DFT results

compound, system, method, remark, thermochemical reaction threshold ΔE(0 K) [eV]
gas-phase ion-pair dissociation e⁻ + H2NCH2CH2NH2 → NH2CH2CH2NH⁺ (rearranged) + H⁻ + e⁻, parent molecule: ethylenediamine, PBE0-D3(BJ)//ωB97X-D3(BJ), not checked against measurements, 8.54
gas-phase ion-pair formation e⁻ + TMCTS → C4H15O4Si4⁺ (SMILES C[Si]1O[SiH](C)O[SiH](C)O[SiH](C)O1) + H⁻ + e⁻, "parent molecule: 2,4,6,8-tetramethylcyclotetrasiloxane", PBE0-D3(BJ)//ωB97X-D3(BJ), not checked against measurements, 9.07
reaction TaCl4I(g) + e⁻ → TaCl3I⁻(g) + Cl(g), -, r2SCAN-D4//ωB97X-D3(BJ), not checked against measurements, 1.81
reaction WH3(g) + e⁻ → WH2⁻(g) + H(g), -, CCSD(T)//ωB97X-D3(BJ), not checked against measurements, 2.07
the gas-phase dissociative electron attachment e⁻ + SiF3Br → SiF3⁻ + Br, -, r2SCAN-D4//ωB97X-D3(BJ), not checked against measurements, 2.02
the gas-phase dissociative ionization e⁻ + RhCp(CO) → Rh(CO)⁺ + Cp + 2 e⁻, -, CCSD(T)//ωB97X-D3(BJ), not checked against measurements; a large triples correction; a ground state's spin is unsure, 11.09
ion-pair production in the gas phase (e + TaCl5(CO) → TaCl4(CO)⁺ + Cl⁻ + e), -, ωB97M-V//ωB97X-D3(BJ), not checked against measurements, 7.18
reaction GeCl(OH)3(g) + e⁻ → Ge(OH)3⁻(g) + Cl(g), -, PBE0-D3(BJ)//ωB97X-D3(BJ), not checked against measurements, 1.68